- Pt5Lu (P6/mmm, No. 191): PET-OMat-S (machine-learned potential) lowest zone-centre optic mode frequency (negative when imaginary) -33.37 cm-1
- GeSi5 (I-4m2, No. 119), under an applied pressure of 1 GPa: Tersoff (force field) lowest zone-centre optic mode frequency (negative when imaginary) 166.9 cm-1
- L10 FeNi (P4/mmm, No. 123), +1.5% axial strain along [001] at fixed cross-section: EAM (force field) lowest zone-centre optic mode frequency (negative when imaginary) 338.0 cm-1
- hcp Cu (P63/mmc, No. 194), under biaxial strain of +1% in the (11-20) plane: GFN1-xTB (tight binding) lowest zone-centre optic mode frequency (negative when imaginary) 58.12 cm-1
- Ga4TeSe3 (P3m1), -0.5% uniaxial strain along [0001]: SevenNet-0+D3(BJ) (machine-learned potential) lowest zone-centre optic mode frequency (negative when imaginary) 19.52 cm-1
- ordered SnCd0.5Zn0.5O2 (P4/mmm, No. 123): AM05 lowest zone-centre optic mode frequency (negative when imaginary) -256.8 cm-1
- SnHfSr2O6 (Fm-3m, No. 225), constrained to the Sr2HfGeO6 lattice: r2SCAN meta-GGA lowest zone-centre optic mode frequency (negative when imaginary) -206.0 cm-1, mean electronic dielectric constant ε∞ 3.850, static refractive index n(0) averaged over directions 1.962, birefringence (ne − no) 0.000
- MoTiN2 (P-3m1, No. 164): PET-OMAD-S (machine-learned potential) lowest zone-centre optic mode frequency (negative when imaginary) 203.4 cm-1
- ordered W0.5Mo0.5S2 (P-6m2, No. 187), under biaxial strain of +2% in the (0001) plane: PET-OMAD-S+D3(BJ) (machine-learned potential) lowest zone-centre optic mode frequency (negative when imaginary) 35.13 cm-1
- CrMoSe6 (Fm-3m, No. 225): PET-OMat-S (machine-learned potential) lowest zone-centre optic mode frequency (negative when imaginary) -181.7 cm-1
- TiCdTl2Te4 (I-42m, No. 121): PET-MAD-S 1.6 (machine-learned potential) lowest zone-centre optic mode frequency (negative when imaginary) 12.31 cm-1
- MoSSe (P3m1): rVV10 lowest zone-centre optic mode frequency (negative when imaginary) 135.1 cm-1